1. SiBiP (space group Cc): r2SCAN+rVV10 nearest neighbours (Si–P) 2.25 Å, nearest neighbours (Si–Bi) 2.72 Å
2. monoclinic gadolinium cobalt silicide Gd2CoSi2 (space group No. 12): r2SCAN meta-GGA bulk modulus 88 GPa